BaAl(BO3)F2 (space group P-62c) by r²SCAN -> mass per unit volume 4.47 g/cc, E_hull (compound itself excluded from the hull) -21 meV atom⁻¹, E_coh per atom 6.21 eV per atom
Ti2ReB2 (space group P4/mbm) by GGA-PBEsol -> mass per unit volume 9.23 g/cc, E_hull (compound itself excluded from the hull) -37 meV atom⁻¹, density of states at the Fermi level 0.21 per eV per atom
NiGaSn (space group F-43m) by r²SCAN -> mass per unit volume 7.95 g/cc, E_hull (compound itself excluded from the hull) 44 meV atom⁻¹, E_coh per atom 3.82 eV per atom, density of states at the Fermi level 0.31 per eV per atom
Sc2Mn3Al (space group C2) by r²SCAN -> mass per unit volume 4.42 g/cc, E_hull (compound itself excluded from the hull) 11 meV atom⁻¹, E_coh per atom 3.82 eV per atom, density of states at the Fermi level 0.97 per eV per atom
Ti2NbAl5 (space group P4/mbm) by r²SCAN -> mass per unit volume 4.21 g/cc, E_hull (compound itself excluded from the hull) 16 meV atom⁻¹, E_coh per atom 4.67 eV per atom, density of states at the Fermi level 0.43 per eV per atom
Ba2YTaO6 (space group I4/m) by r²SCAN -> mass per unit volume 7.05 g/cc, E_hull (compound itself excluded from the hull) -85 meV atom⁻¹, E_coh per atom 6.80 eV per atom
Zr3Co8In (space group P3m1) by r²SCAN -> mass per unit volume 8.54 g/cc, E_hull (compound itself excluded from the hull) 53 meV atom⁻¹, E_coh per atom 4.96 eV per atom, density of states at the Fermi level 0.96 per eV per atom
BeAl2S4 (space group I-42m) by r²SCAN -> mass per unit volume 2.36 g/cc, E_hull (compound itself excluded from the hull) -12 meV atom⁻¹, E_coh per atom 4.51 eV per atom
BiAlS2 (space group P2/c) by r²SCAN -> mass per unit volume 5.65 g/cc, E_hull (compound itself excluded from the hull) 30 meV atom⁻¹, E_coh per atom 3.82 eV per atom, density of states at the Fermi level 0.11 per eV per atom
spinel CdCr2S4 (space group Fd-3m) by r²SCAN -> mass per unit volume 4.21 g/cc, E_hull (compound itself excluded from the hull) -38 meV atom⁻¹, E_coh per atom 3.85 eV per atom; vs expt.: density 4.23 g/cm³ (spinel)
SbAsS3 (space group Pnma) by r2SCAN+rVV10 -> mass per unit volume 4.17 g/cc, E_hull (compound itself excluded from the hull) 34 meV atom⁻¹, E_coh per atom 3.23 eV per atom; vs expt.: SbAsS3 (getchellite, P21/c): density 3.92 g/cm³ (measured specific gravity)
Cu2CoTeO6 (space group I212121) by r2SCAN+U -> mass per unit volume 6.19 g/cc, E_hull (compound itself excluded from the hull) 4 meV atom⁻¹
BaCuSF (space group P4/nmm) by r²SCAN -> mass per unit volume 5.51 g/cc, E_hull (compound itself excluded from the hull) -7 meV atom⁻¹, E_coh per atom 4.72 eV per atom
UTaC2 (space group R-3m) by r²SCAN -> mass per unit volume 14.21 g/cc, E_hull (compound itself excluded from the hull) -78 meV atom⁻¹, E_coh per atom 7.76 eV per atom, density of states at the Fermi level 0.70 per eV per atom
HfZr2N4 (space group I-42d) by r²SCAN -> mass per unit volume 8.99 g/cc, E_hull (compound itself excluded from the hull) 72 meV atom⁻¹, E_coh per atom 7.03 eV per atom
ThOs2Ge2 (space group I4/mmm) by r²SCAN -> mass per unit volume 13.68 g/cc, E_hull (compound itself excluded from the hull) 11 meV atom⁻¹, E_coh per atom 6.48 eV per atom, density of states at the Fermi level 0.50 per eV per atom
Mg14AlBi (space group P-6m2) by r²SCAN -> mass per unit volume 2.66 g/cc, E_hull (compound itself excluded from the hull) 47 meV atom⁻¹, E_coh per atom 1.87 eV per atom, density of states at the Fermi level 0.35 per eV per atom
Y2NiSn6 (space group Amm2) by r²SCAN -> mass per unit volume 7.09 g/cc, E_hull (compound itself excluded from the hull) 15 meV atom⁻¹, E_coh per atom 4.08 eV per atom, density of states at the Fermi level 0.24 per eV per atom
HfZr2Se6 (space group P-3m1) by r²SCAN -> mass per unit volume 5.75 g/cc, E_hull (compound itself excluded from the hull) 1 meV atom⁻¹, E_coh per atom 5.23 eV per atom
NdCu2Al (space group Pnma) by r²SCAN -> mass per unit volume 6.75 g/cc, E_hull (compound itself excluded from the hull) 66 meV atom⁻¹, density of states at the Fermi level 0.65 per eV per atom
Li5GaF8 (space group P4_332) by r²SCAN -> mass per unit volume 3.11 g/cc, E_hull (compound itself excluded from the hull) 5 meV atom⁻¹, E_coh per atom 4.38 eV per atom
CCl2F2 (space group Fdd2) by r2SCAN+rVV10 -> mass per unit volume 2.14 g/cc, E_hull (compound itself excluded from the hull) 29 meV atom⁻¹, E_coh per atom 3.57 eV per atom
RaMn2As2 (space group I4/mmm) by r²SCAN -> mass per unit volume 6.62 g/cc, E_hull (compound itself excluded from the hull) -194 meV atom⁻¹, E_coh per atom 3.68 eV per atom
Hf2Ga (space group I4/mcm) by r²SCAN -> mass per unit volume 12.06 g/cc, E_hull (compound itself excluded from the hull) -10 meV atom⁻¹, E_coh per atom 5.65 eV per atom, density of states at the Fermi level 0.83 per eV per atom
BaPt2In4 (space group Pnma) by r²SCAN -> mass per unit volume 9.62 g/cc, E_hull (compound itself excluded from the hull) 7 meV atom⁻¹, E_coh per atom 3.99 eV per atom, density of states at the Fermi level 0.37 per eV per atom
MgPd4Au4 (space group I4/mmm) by r²SCAN -> mass per unit volume 14.15 g/cc, E_hull (compound itself excluded from the hull) 8 meV atom⁻¹, density of states at the Fermi level 0.31 per eV per atom
Mg3IrO6 (space group R3) by r²SCAN -> mass per unit volume 5.74 g/cc, E_hull (compound itself excluded from the hull) 24 meV atom⁻¹, E_coh per atom 5.00 eV per atom
Fe6Ge5 (space group C2/m) by r²SCAN -> mass per unit volume 7.99 g/cc, E_hull (compound itself excluded from the hull) 102 meV atom⁻¹, E_coh per atom 4.26 eV per atom, density of states at the Fermi level 0.39 per eV per atom
calcite-type VBO3 (space group R-3c) by r2SCAN+U -> mass per unit volume 4.05 g/cc, E_hull (compound itself excluded from the hull) -41 meV atom⁻¹
Sc4Os7Ge6 (space group Im-3m) by r²SCAN -> mass per unit volume 12.02 g/cc, E_hull (compound itself excluded from the hull) 29 meV atom⁻¹, E_coh per atom 6.14 eV per atom, density of states at the Fermi level 0.87 per eV per atom
CdPdSeO6 (space group P-31c) by r2SCAN+rVV10 -> mass per unit volume 6.35 g/cc, E_hull (compound itself excluded from the hull) 21 meV atom⁻¹, E_coh per atom 3.68 eV per atom
C6H10S (space group C2/c) by r2SCAN+D4 -> mass per unit volume 1.16 g/cc, E_hull (compound itself excluded from the hull) 172 meV atom⁻¹